Compound, Symmetry, Method, Shear elastic modulus [GPa], Young's modulus E [GPa], Poisson's coefficient ν, Volumetric mass density [g cm⁻³], Bulk modulus of elasticity [GPa], Ranganathan–Ostoja-Starzewski anisotropy index
Sc4PtAg, F-43m, r2SCAN, 28.3, 76.4, 0.35, 6.37, 85.1, 0.18
Sr3In(BO3)3, R-3, r2SCAN, 46.6, 119, 0.28, 4.67, 87.8, 0.41
RuGe₂, C2/m, r2SCAN, 103, 253, 0.23, 8.76, 157, 0.14
Sr₂AuAl, P2₁/m, r2SCAN, 13.0, 34.6, 0.34, 5.23, 34.8, 0.44
Co6AlGe, P4/mmm, r2SCAN, 68.0, 179, 0.32, 8.13, 161, 4.2
Sc₉Al₃N₂, P3̄m1, r2SCAN, 60.1, 148, 0.23, 3.29, 93.0, 0.40
LaRhIrO₆, P3̄1c, r2SCAN, 45.2, 123, 0.36, 7.24, 144, 0.68
CaNi₄Sn₂, I4/mcm, r2SCAN, 35.1, 96.0, 0.37, 7.48, 119, 2.0
Mn₈Ga₄CN₃, P3̄m1, r2SCAN, 70.6, 169, 0.20, 6.80, 93.1, 0.16
CsBa₂Cr₂F₁₁, I4/mmm, r²SCAN+U, 17.0, 45.1, 0.32, 4.34, 41.0, 0.56
RbK₂YV₂O₈, P3̄m1, r2SCAN, 30.1, 75.5, 0.25, 3.44, 49.6, 0.85
NbAgZn₆, P4/mmm, r2SCAN, 44.4, 118, 0.33, 8.27, 116, 1.3
CoNi₂Al₄, R3̄m, r2SCAN, 110, 267, 0.21, 5.26, 156, 0.01
TaPd6Sn, P4/mmm, r2SCAN, 75.0, 198, 0.32, 12.5, 188, 0.24
Cu₂FeInTe₄, I4̄, r²SCAN+rVV10, 18.7, 50.5, 0.35, 6.02, 55.1, 0.64
Nb₆MnGa₂, P6̄2m, r2SCAN, 74.8, 195, 0.30, 8.28, 165, 0.24